Relaxed structures from a DFT study of Ga on Si's site next to interstitial Cr in Si (Fd-3m)

They can include metastable forms and reference structures, such as a clean host or a free molecule. Learned potentials proposed many of the starting structures, and made any amorphous part.

A periodic cell (CrGaSi255, net moment 5 μB), relaxed in DD-r2SCAN (8.5% exact exchange):
257
Lattice="-10.8755 10.8755 10.8755 10.8755 -10.8755 10.8755 10.8755 10.8755 -10.8755" pbc="T T T"
Si 9.516 9.516 -9.516
Si 10.875 8.157 -8.157
Si 8.156 10.874 -8.156
Si 9.515 6.801 -6.795
Si 6.796 9.516 -6.797
Si 9.515 12.228 -6.79
Si 5.436 5.441 -5.436
Si 10.874 5.438 -5.438
Si 8.155 8.158 -5.437
Si 13.593 8.156 -5.438
Si 5.437 10.876 -5.438
Si 10.876 10.872 -5.434
Si 9.515 4.079 -4.078
Si 6.796 6.799 -4.077
Si 12.233 6.798 -4.08
Si 4.077 9.517 -4.079
Si 9.515 9.516 -4.078
Si 6.796 12.235 -4.078
Si 4.092 14.968 -4.079
Si 10.874 2.719 -2.719
Si 2.731 5.431 -2.722
Si 8.156 5.438 -2.719
Si 13.59 5.439 -2.721
Si 5.437 8.157 -2.719
Si 10.874 8.159 -2.721
Si 8.155 10.875 -2.72
Si 5.437 13.594 -2.719
Si 2.718 16.313 -2.719
Si 9.516 1.359 -1.358
Si 1.378 4.063 -1.364
Si 6.798 4.077 -1.359
Si 12.233 4.08 -1.361
Si 17.669 4.078 -1.356
Si 4.081 6.796 -1.358
Si 9.515 6.802 -1.365
Si 14.952 6.794 -1.356
Si 1.365 9.507 -1.35
Si 6.796 9.515 -1.361
Si 4.075 12.232 -1.363
Si 9.515 12.233 -1.363
Si 0 -0.001 0
Si 5.441 -0.002 0.001
Si 10.876 0.001 0.001
Si 2.729 2.709 0.004
Si 8.157 2.719 0
Si 13.595 2.72 -0.004
Si 5.44 5.437 0.001
Si 10.875 5.447 -0.009
Si 16.311 5.436 0.002
Si 2.731 8.16 0.007
Si 8.156 8.157 0
Si 5.436 10.874 -0.003
Si 2.717 13.593 -0.004
Si 8.156 13.59 -0.006
Si 2.714 19.032 -0.006
Si 0.046 5.381 0.057
Si 9.516 4.092 1.346
Si 9.516 -1.359 1.361
Si 1.361 1.356 1.361
Si 6.8 1.356 1.362
Si 12.237 1.362 1.355
Si 17.674 1.359 1.358
Si -1.364 4.055 1.382
Si 4.083 4.077 1.361
Si 14.952 4.077 1.361
Si 1.378 6.802 1.375
Si 6.798 6.797 1.361
Si 12.233 6.799 1.358
Si -1.354 9.523 1.359
Si 4.086 9.515 1.366
Si 9.515 9.516 1.359
Si 1.358 12.234 1.358
Si 6.797 12.23 1.353
Si -1.361 14.962 1.366
Si 4.076 14.952 1.354
Si 1.354 17.674 1.353
Si 10.873 -2.716 2.724
Si 16.312 -2.718 2.719
Si 2.721 -0.002 2.719
Si 8.159 -0.002 2.724
Si 13.616 0.002 2.697
Si 0.004 2.705 2.733
Si 5.441 2.717 2.721
Si 10.877 2.741 2.697
Si 16.317 2.72 2.718
Si -2.718 5.439 2.722
Si 2.729 5.434 2.729
Si 8.157 5.437 2.719
Si 13.595 5.442 2.718
Si 0 8.156 2.72
Si 5.443 8.157 2.723
Si 10.874 8.157 2.719
Si -2.72 10.876 2.72
Si 2.718 10.874 2.717
Si 8.156 10.876 2.718
Si -0.002 13.594 2.717
Si 5.433 13.585 2.709
Si -2.719 16.319 2.723
Si 2.709 16.31 2.709
Si 14.951 -4.074 4.082
Si 1.359 -1.359 4.078
Si 6.787 -1.369 4.072
Si 12.262 -1.35 4.051
Si 4.08 1.359 4.079
Si 9.525 1.387 4.051
Si 14.957 1.362 4.075
Si -4.077 4.08 4.079
Si 1.361 4.077 4.082
Si 6.8 4.076 4.082
Si 12.237 4.083 4.076
Si -1.358 6.798 4.08
Si 4.084 6.798 4.084
Si 9.516 6.796 4.078
Si -4.078 9.518 4.08
Si 1.36 9.516 4.078
Si 6.8 9.516 4.081
Si 12.227 9.515 4.086
Si -1.36 12.236 4.078
Si 4.076 12.231 4.077
Si 6.801 14.939 4.06
Si -4.078 14.96 4.084
Si 1.355 14.952 4.077
Si 4.063 17.678 4.06
Si 10.877 -5.431 5.436
Si 8.139 -2.736 5.41
Si 13.589 -2.716 5.44
Si 5.443 0.002 5.436
Si 10.955 0.08 5.358
Si -2.719 2.719 5.439
Si 2.721 2.719 5.44
Si 8.159 2.714 5.44
Si 13.616 2.741 5.436
Si -5.429 5.447 5.438
Si 0 5.438 5.439
Si 5.441 5.437 5.44
Si 10.876 5.437 5.437
Si -2.717 8.159 5.438
Si 2.719 8.157 5.438
Si 8.158 8.156 5.439
Si -5.438 10.876 5.439
Si -0.004 10.872 5.437
Si 5.437 10.874 5.437
Si 10.871 10.877 5.441
Si -2.719 13.595 5.438
Si 2.704 13.581 5.434
Si 8.155 13.593 5.438
Si 5.38 16.256 5.392
Si 6.726 -4.148 6.721
Ga 9.614 -1.26 6.698
Si 12.24 -4.087 6.807
Si 4.079 -1.353 6.791
Si 1.359 1.36 6.797
Si 6.787 1.366 6.807
Si 12.262 1.387 6.788
Si -1.36 4.079 6.797
Si 4.072 4.087 6.798
Si 9.516 4.077 6.797
Si -4.074 6.802 6.798
Si 1.357 6.801 6.797
Si 6.798 6.797 6.798
Si 12.234 6.796 6.797
Si -6.797 9.516 6.797
Si -1.36 9.516 6.798
Si 4.078 9.516 6.797
Si 9.516 9.515 6.797
Si -4.075 12.233 6.797
Si 1.351 12.228 6.798
Si 6.797 12.233 6.796
Si -6.789 14.948 6.798
Si 4.055 14.931 6.801
Cr 8.171 -2.704 8.142
Si 10.875 -8.158 8.157
Si 8.156 -5.451 8.156
Si 5.423 -2.718 8.156
Si 10.902 -2.736 8.174
Si 2.717 0 8.157
Si 8.139 0.028 8.174
Si 13.589 -0.002 8.154
Si -0.001 2.72 8.157
Si 5.431 2.732 8.154
Si 10.873 2.714 8.154
Si -2.719 5.438 8.157
Si 2.714 5.444 8.156
Si 8.157 5.437 8.156
Si -5.438 8.157 8.157
Si -0.001 8.158 8.157
Si 5.438 8.156 8.156
Si 10.874 8.156 8.155
Si -8.157 10.876 8.157
Si -2.718 10.875 8.157
Si 2.718 10.874 8.156
Si 8.159 10.875 8.154
Si -5.432 13.59 8.156
Si 5.438 13.591 8.155
Si 1.357 -1.358 9.515
Si 4.063 1.378 9.511
Si 9.506 1.366 9.525
Si -4.079 4.077 9.515
Si 1.354 4.085 9.515
Si 6.795 4.082 9.517
Si 12.231 4.076 9.512
Si -6.799 6.797 9.514
Si -1.361 6.799 9.516
Si 4.077 6.799 9.516
Si 9.515 6.797 9.515
Si -4.077 9.515 9.516
Si 1.359 9.516 9.517
Si 6.802 9.515 9.511
Si 12.232 9.516 9.512
Si -6.791 12.23 9.515
Si 4.079 12.234 9.515
Si 9.592 -4.148 9.586
Si 6.726 -1.283 9.586
Si 8.158 -8.16 10.875
Si 2.715 -2.717 10.875
Si 8.156 -2.718 10.889
Si -0.002 0.001 10.876
Si 5.38 0.046 10.933
Si 10.877 0.002 10.869
Si 2.709 2.729 10.879
Si 8.159 2.732 10.882
Si -5.439 5.437 10.873
Si -0.003 5.441 10.876
Si 5.437 5.441 10.876
Si 10.873 5.437 10.872
Si -2.719 8.157 10.876
Si 2.718 8.157 10.876
Si 8.157 8.156 10.875
Si 5.446 10.875 10.866
Si 6.793 -4.082 12.236
Si 1.355 1.361 12.237
Si -1.361 4.072 12.227
Si 4.076 4.084 12.237
Si -4.08 6.796 12.232
Si 1.356 6.801 12.238
Si 6.797 6.799 12.236
Si -6.804 9.515 12.227
Si 4.092 9.517 12.221
Si 4.055 -1.363 12.258
Si 6.801 1.378 12.25
Si 5.438 -2.717 13.598
Si 2.704 0.004 13.608
Si -0.002 2.721 13.595
Si 5.433 2.729 13.604
Si -2.716 5.431 13.582
Si 2.717 5.442 13.596
Si -5.445 8.16 13.582
Si -1.369 6.788 14.948
Si 4.079 -4.077 14.955
Si -1.36 1.36 14.953
Si 4.076 1.361 14.958
Si 1.358 4.08 14.955
Si 2.718 -2.718 16.315
Si 2.718 2.721 16.315
Si 1.36 1.36 17.673
Si -1.354 4.079 17.666
Si -1.358 1.358 20.391

A periodic cell (CrGaSi255, charge +1, net moment 4 μB), relaxed in r2SCAN:
257
Lattice="-10.8885 10.8885 10.8885 10.8885 -10.8885 10.8885 10.8885 10.8885 -10.8885" pbc="T T T"
Si 10.886 8.168 -8.17
Si 8.167 10.884 -8.162
Si 9.527 6.806 -6.808
Si 14.964 6.81 -6.805
Si 6.807 9.526 -6.803
Si 12.244 9.531 -6.808
Si 10.885 5.445 -5.445
Si 8.168 8.168 -5.445
Si 13.601 8.168 -5.446
Si 5.449 10.893 -5.445
Si 6.81 6.808 -4.086
Si 12.243 6.806 -4.084
Si 4.095 9.531 -4.081
Si 9.527 9.531 -4.083
Si 6.808 12.254 -4.082
Si 4.085 14.975 -4.082
Si 5.451 2.721 -2.722
Si 2.739 5.438 -2.717
Si 8.168 5.449 -2.727
Si 13.597 5.443 -2.72
Si 5.453 8.169 -2.722
Si 10.885 8.168 -2.723
Si 2.735 10.901 -2.729
Si 8.167 10.893 -2.721
Si 5.447 13.616 -2.722
Si 2.723 16.333 -2.721
Si 9.525 1.359 -1.359
Si 1.374 4.082 -1.362
Si 6.808 4.092 -1.37
Si 12.241 4.082 -1.359
Si 4.096 6.809 -1.36
Si 9.526 6.807 -1.36
Si 14.947 6.805 -1.352
Si 6.809 9.531 -1.359
Si 12.246 9.527 -1.363
Si 4.09 12.257 -1.356
Si 17.645 4.029 -1.306
Si 1.425 9.57 -1.291
Si 10.887 -0.003 0.004
Si 2.727 2.719 0.002
Si 8.166 2.736 -0.014
Si 13.605 2.723 -0.001
Si 19.059 2.702 0.019
Si 0.011 5.439 -0.008
Si 5.45 5.445 0.001
Si 10.884 5.444 0.003
Si 16.312 5.453 0.013
Si 2.753 8.157 0.029
Si 8.167 8.168 0.002
Si 13.596 8.167 0.009
Si -0.008 10.904 0.015
Si 5.447 10.89 0.001
Si 10.885 10.886 -0.003
Si 2.721 13.615 0
Si 2.706 19.054 -0.014
Si 6.798 1.387 1.336
Si 9.521 -1.36 1.366
Si 20.413 -1.359 1.358
Si 17.688 1.35 1.373
Si 1.355 1.365 1.357
Si 12.247 1.362 1.361
Si 4.082 4.089 1.36
Si 9.525 4.082 1.363
Si 14.961 4.08 1.37
Si 1.359 6.808 1.364
Si 6.808 6.807 1.364
Si 12.24 6.805 1.368
Si -1.362 9.525 1.361
Si 4.1 9.533 1.378
Si 9.527 9.529 1.364
Si 1.365 12.259 1.369
Si 6.804 12.253 1.364
Si 4.081 14.976 1.362
Si 1.356 17.694 1.359
Si 10.899 -2.713 2.729
Si 2.713 0.004 2.718
Si 8.158 0.036 2.688
Si 13.619 0.008 2.715
Si -0.002 2.727 2.719
Si 5.44 2.728 2.72
Si 10.888 2.72 2.725
Si 16.333 2.724 2.725
Si -2.723 5.447 2.722
Si 2.719 5.445 2.723
Si 8.166 5.444 2.724
Si 13.604 5.446 2.727
Si -0.003 8.167 2.724
Si 5.452 8.164 2.732
Si 10.882 8.166 2.727
Si 2.721 10.889 2.726
Si 8.163 10.889 2.723
Si -0.004 13.614 2.725
Si 5.437 13.61 2.72
Si 2.717 16.335 2.723
Si 6.715 -1.267 3.988
Si 12.265 -1.352 4.077
Si -1.363 1.365 4.081
Si 4.056 1.385 4.077
Si 9.522 1.359 4.082
Si 14.974 1.364 4.085
Si -4.083 4.085 4.083
Si 1.351 4.093 4.083
Si 6.802 4.084 4.083
Si 12.246 4.083 4.086
Si -1.364 6.807 4.084
Si 4.081 6.806 4.084
Si 9.524 6.805 4.087
Si -4.08 9.521 4.082
Si 1.36 9.527 4.084
Si 6.808 9.528 4.089
Si 12.249 9.526 4.083
Si -1.362 12.246 4.081
Si 9.526 12.248 4.085
Si 4.079 12.251 4.087
Si -4.079 14.969 4.08
Si 1.357 14.974 4.084
Si 6.788 14.975 4.085
Si 13.629 -2.709 5.431
Ga 8.009 -2.626 5.361
Si -0.003 0.004 5.443
Si 5.407 0.031 5.438
Si 10.903 0.001 5.437
Si -2.722 2.726 5.444
Si 2.706 2.736 5.445
Si 8.165 2.723 5.442
Si 13.614 2.727 5.444
Si -5.444 5.446 5.444
Si 5.441 5.443 5.445
Si 10.887 5.444 5.446
Si -0.005 5.45 5.446
Si -2.724 8.164 5.446
Si 2.721 8.167 5.444
Si 8.164 8.165 5.447
Si -5.435 10.878 5.446
Si -0.007 10.883 5.444
Si 5.443 10.89 5.444
Si 10.886 10.885 5.443
Si -2.721 13.608 5.443
Si 2.706 13.601 5.444
Si 8.155 13.616 5.433
Si -5.435 16.332 5.442
Si 5.416 16.316 5.45
Cr 9.494 -4.027 6.747
Si 6.747 -4.111 6.828
Si 12.292 -4.077 6.801
Si 4.076 -1.362 6.8
Si 9.581 -1.351 6.83
Si 1.357 1.364 6.805
Si 6.806 1.356 6.796
Si 12.252 1.369 6.805
Si -1.363 4.086 6.806
Si 4.082 4.082 6.805
Si 9.525 4.084 6.804
Si -4.085 6.805 6.807
Si 1.361 6.806 6.806
Si 6.802 6.804 6.806
Si 12.25 6.805 6.805
Si -6.806 9.526 6.805
Si -1.364 9.524 6.806
Si 4.082 9.528 6.806
Si 9.525 9.526 6.803
Si -4.08 12.247 6.804
Si 1.351 12.242 6.806
Si 6.805 12.25 6.807
Si -6.791 14.969 6.802
Si -1.362 14.97 6.804
Si 4.057 14.961 6.806
Si 10.899 -8.162 8.17
Si 8.091 -5.507 8.224
Si 5.418 -2.728 8.18
Si 10.982 -2.663 8.229
Si 2.718 0 8.164
Si 8.163 -0.013 8.163
Si -0.003 2.725 8.168
Si 5.446 2.717 8.163
Si 10.886 2.723 8.164
Si -2.724 5.446 8.168
Si 2.722 5.444 8.167
Si 8.164 5.444 8.165
Si -5.446 8.166 8.168
Si -0.002 8.165 8.167
Si 5.443 8.167 8.165
Si 10.884 8.165 8.161
Si -8.168 10.886 8.166
Si -2.722 10.886 8.168
Si 2.715 10.884 8.166
Si 8.166 10.887 8.164
Si -0.005 13.607 8.167
Si 5.424 13.598 8.158
Si 9.524 -4.085 9.529
Si 6.79 -1.362 9.52
Si -1.362 1.365 9.53
Si 4.081 1.36 9.522
Si 9.525 1.36 9.522
Si -4.083 4.088 9.531
Si 1.359 4.085 9.528
Si 6.805 4.081 9.523
Si 12.248 4.084 9.526
Si -6.806 6.806 9.53
Si -1.364 6.807 9.528
Si 4.083 6.805 9.526
Si 9.526 6.805 9.525
Si -4.086 9.528 9.528
Si 1.357 9.525 9.529
Si 6.805 9.527 9.526
Si 12.239 9.527 9.518
Si 4.073 12.241 9.531
Si -6.806 12.25 9.521
Si 9.524 12.25 9.523
Si 8.156 -2.711 10.879
Si 5.438 0.002 10.888
Si -2.725 2.726 10.892
Si 2.721 2.722 10.884
Si 8.164 2.721 10.886
Si -5.442 5.447 10.895
Si -0.003 5.447 10.89
Si 5.447 5.445 10.884
Si 10.886 5.444 10.886
Si -2.723 8.168 10.889
Si 2.724 8.167 10.887
Si 8.167 8.167 10.885
Si -5.449 10.891 10.883
Si 5.444 10.886 10.887
Si 9.524 -6.8 12.247
Si 6.806 -4.085 12.247
Si 4.08 -1.364 12.247
Si 1.365 1.353 12.241
Si 6.805 1.359 12.246
Si 4.089 4.078 12.242
Si 9.527 4.082 12.246
Si 1.36 6.806 12.247
Si 6.808 6.805 12.246
Si -6.832 9.533 12.226
Si 4.085 9.526 12.248
Si -1.364 4.09 12.254
Si -4.083 6.815 12.257
Si 5.444 -2.721 13.608
Si 2.722 -0.004 13.61
Si 8.163 -0.002 13.609
Si -0.008 2.708 13.597
Si 5.448 2.721 13.609
Si -2.728 5.448 13.629
Si 8.167 5.444 13.607
Si 2.735 5.451 13.6
Si -5.482 8.173 13.581
Si 5.45 8.168 13.607
Si 1.428 4.011 14.931
Si 4.083 -4.084 14.97
Si 4.101 1.343 14.966
Si -1.306 6.774 14.971
Si 4.095 6.803 14.969
Si 2.722 -2.722 16.332
Si 2.755 2.691 16.343
Si 0.095 5.376 16.276
Si 1.36 1.356 17.691
Si -1.366 4.075 17.695
Si -0.001 0.002 21.772

A periodic cell (CrGaSi255, net moment 5 μB), relaxed in r2SCAN:
257
Lattice="-10.8885 10.8885 10.8885 10.8885 -10.8885 10.8885 10.8885 10.8885 -10.8885" pbc="T T T"
Si 9.527 9.527 -9.528
Si 10.888 8.167 -8.167
Si 8.166 10.887 -8.166
Si 9.527 6.809 -6.803
Si 6.804 9.528 -6.805
Si 9.526 12.242 -6.798
Si 5.443 5.448 -5.442
Si 10.887 5.444 -5.445
Si 8.165 8.168 -5.443
Si 5.443 10.889 -5.445
Si 10.889 10.885 -5.441
Si 9.527 4.083 -4.083
Si 6.804 6.807 -4.082
Si 12.248 6.806 -4.085
Si 4.081 9.528 -4.084
Si 9.526 9.528 -4.083
Si 6.804 12.25 -4.083
Si 4.096 14.985 -4.084
Si 10.887 2.722 -2.722
Si 2.733 5.439 -2.725
Si 8.166 5.445 -2.723
Si 13.607 5.445 -2.724
Si 5.443 8.167 -2.723
Si 10.888 8.169 -2.724
Si 8.165 10.888 -2.724
Si 5.443 13.61 -2.723
Si 2.721 16.332 -2.723
Si 9.527 1.361 -1.36
Si 14.973 1.361 -1.363
Si 1.379 4.069 -1.366
Si 6.806 4.082 -1.361
Si 12.248 4.085 -1.363
Si 17.69 4.084 -1.358
Si 4.086 6.804 -1.36
Si 9.526 6.811 -1.366
Si 14.972 6.803 -1.358
Si 1.365 9.518 -1.353
Si 6.804 9.527 -1.362
Si 4.08 12.246 -1.365
Si 9.527 12.247 -1.365
Si 0 -0.001 0
Si 5.447 -0.002 0.001
Si 10.889 0.001 0.001
Si 2.732 2.713 0.004
Si 8.166 2.722 0.001
Si 13.611 2.723 -0.004
Si 5.446 5.444 0.001
Si 16.33 5.442 0.002
Si 10.888 5.453 -0.009
Si 2.733 8.17 0.006
Si 8.166 8.167 0
Si 5.443 10.887 -0.003
Si 2.72 13.609 -0.004
Si 8.166 13.607 -0.005
Si 2.718 19.055 -0.005
Si 0.045 5.388 0.056
Si 9.528 4.097 1.348
Si 9.527 -1.36 1.362
Si 1.363 1.357 1.363
Si 6.809 1.358 1.364
Si 12.252 1.364 1.357
Si 17.695 1.361 1.36
Si -1.365 4.061 1.383
Si 4.088 4.082 1.363
Si 14.97 4.082 1.362
Si 1.379 6.81 1.376
Si 6.806 6.805 1.362
Si 12.248 6.807 1.36
Si -1.356 9.533 1.359
Si 4.091 9.526 1.367
Si 9.527 9.528 1.361
Si 1.36 12.249 1.359
Si 6.806 12.245 1.355
Si -1.363 14.98 1.367
Si 4.081 14.97 1.356
Si 1.356 17.695 1.355
Si 10.886 -2.719 2.728
Si 16.332 -2.721 2.722
Si 2.724 -0.002 2.723
Si 8.169 -0.002 2.728
Si 13.632 0.002 2.701
Si 0.004 2.709 2.736
Si 5.448 2.72 2.724
Si 10.89 2.744 2.701
Si 16.336 2.723 2.721
Si -2.721 5.445 2.725
Si 2.732 5.441 2.732
Si 8.166 5.444 2.722
Si 13.611 5.448 2.721
Si -0.001 8.166 2.723
Si 5.449 8.167 2.726
Si 10.887 8.167 2.722
Si -2.723 10.888 2.723
Si 2.721 10.887 2.72
Si 8.166 10.889 2.722
Si -0.002 13.61 2.72
Si 5.44 13.601 2.712
Si -2.722 16.338 2.726
Si 2.712 16.329 2.712
Si 14.968 -4.079 4.087
Si 1.361 -1.361 4.083
Si 6.796 -1.371 4.079
Si 12.276 -1.352 4.056
Si 4.085 1.36 4.084
Si 9.536 1.388 4.056
Si 14.975 1.364 4.08
Si -4.082 4.085 4.084
Si 1.362 4.082 4.087
Si 6.809 4.08 4.087
Si 12.252 4.087 4.08
Si -1.36 6.806 4.085
Si 4.089 6.806 4.088
Si 9.527 6.804 4.083
Si -4.083 9.529 4.085
Si 1.361 9.528 4.083
Si 6.808 9.527 4.086
Si 12.242 9.527 4.09
Si 4.081 12.246 4.081
Si -1.362 12.25 4.083
Si -4.083 14.978 4.088
Si 1.357 14.97 4.081
Si 6.81 14.957 4.065
Si 4.068 17.699 4.065
Si 10.89 -5.438 5.443
Si 2.721 -2.723 5.445
Si 8.148 -2.739 5.421
Si 13.605 -2.719 5.447
Si 5.45 0.002 5.443
Si 10.966 0.079 5.366
Si -2.722 2.722 5.445
Si 2.724 2.722 5.446
Si 8.169 2.717 5.447
Si 13.632 2.744 5.442
Si 0 5.444 5.445
Si 5.447 5.444 5.446
Si 10.889 5.444 5.444
Si -5.436 5.453 5.444
Si -2.72 8.169 5.445
Si 2.722 8.167 5.444
Si 8.167 8.166 5.445
Si -5.445 10.889 5.445
Si -0.004 10.885 5.443
Si 5.444 10.888 5.444
Si 10.885 10.89 5.448
Si -2.722 13.611 5.444
Si 2.708 13.597 5.44
Si 5.388 16.277 5.399
Si 6.736 -4.152 6.731
Ga 9.624 -1.264 6.708
Si 12.253 -4.091 6.815
Si 4.085 -1.355 6.8
Si 1.361 1.362 6.805
Si 6.796 1.365 6.815
Si 12.276 1.388 6.797
Si -1.361 4.083 6.806
Si 4.077 4.091 6.806
Si 9.527 4.082 6.805
Si -4.079 6.811 6.806
Si 1.358 6.809 6.805
Si 6.806 6.805 6.806
Si 12.249 6.804 6.805
Si -6.806 9.528 6.806
Si -1.361 9.528 6.806
Si 4.083 9.527 6.805
Si 9.527 9.527 6.805
Si -4.08 12.247 6.805
Si 1.353 12.242 6.806
Si 6.806 12.248 6.804
Si 4.06 14.949 6.809
Si -6.798 14.966 6.806
Si 10.888 -8.167 8.167
Si 8.166 -5.454 8.166
Si 5.434 -2.722 8.166
Cr 8.18 -2.708 8.152
Si 10.911 -2.74 8.184
Si 2.721 0 8.167
Si 8.148 0.023 8.184
Si 13.605 -0.002 8.163
Si 0 2.723 8.166
Si 5.438 2.734 8.163
Si 10.886 2.717 8.163
Si -2.722 5.445 8.167
Si 2.718 5.45 8.166
Si 8.166 5.444 8.166
Si -5.444 8.167 8.167
Si -0.001 8.168 8.167
Si 5.444 8.166 8.166
Si 10.887 8.166 8.165
Si -8.166 10.889 8.166
Si -2.721 10.888 8.167
Si 2.721 10.888 8.166
Si 8.168 10.888 8.164
Si -5.439 13.607 8.166
Si 5.445 13.608 8.165
Si 9.528 -9.529 9.527
Si 1.359 -1.359 9.527
Si 4.068 1.379 9.523
Si 9.517 1.365 9.536
Si -4.084 4.082 9.526
Si 1.356 4.09 9.527
Si 6.804 4.086 9.529
Si 12.246 4.08 9.524
Si -6.807 6.805 9.526
Si -1.363 6.807 9.528
Si 4.081 6.807 9.528
Si 9.526 6.805 9.526
Si -4.082 9.527 9.528
Si 1.361 9.528 9.528
Si 6.81 9.527 9.522
Si 12.247 9.527 9.524
Si -6.799 12.245 9.527
Si 9.601 -4.152 9.597
Si 6.736 -1.287 9.597
Si 8.168 -8.169 10.887
Si 2.719 -2.72 10.887
Si 8.166 -2.722 10.899
Si -0.002 0.001 10.889
Si 5.388 0.046 10.944
Si 10.89 0.002 10.883
Si 2.712 2.732 10.892
Si 8.169 2.734 10.894
Si -5.445 5.444 10.886
Si -0.002 5.448 10.889
Si 5.443 5.447 10.889
Si 10.886 5.443 10.885
Si -2.722 8.167 10.889
Si 2.721 8.167 10.889
Si 8.166 8.166 10.888
Si 5.453 10.888 10.88
Si 6.802 -4.086 12.249
Si -1.363 4.078 12.242
Si -4.085 6.804 12.247
Si -6.811 9.526 12.242
Si 4.096 9.528 12.236
Si 4.06 -1.365 12.272
Si 1.357 1.363 12.251
Si 6.81 1.379 12.264
Si 4.081 4.089 12.251
Si 1.357 6.809 12.253
Si 6.805 6.807 12.251
Si 5.445 -2.72 13.613
Si 2.708 0.004 13.624
Si -0.002 2.725 13.611
Si 5.44 2.732 13.62
Si -2.719 5.439 13.599
Si 2.72 5.448 13.612
Si -5.45 8.17 13.599
Si 4.084 -4.081 14.972
Si -1.362 1.362 14.971
Si 4.081 1.363 14.976
Si 1.36 4.085 14.973
Si -1.371 6.797 14.968
Si 2.721 -2.722 16.334
Si -2.723 2.722 16.333
Si 2.721 2.725 16.335
Si 1.361 1.362 17.694
Si -1.356 4.086 17.688
